DFT results

| crystal | space group | method | average volume per atom [Å³/atom] |
|---|---|---|---|
| CrSeBr | Pmmn | r2SCAN+rVV10 | 23.6 |
| Mg2PdPt | I4/mmm | revTPSS | 15.5 |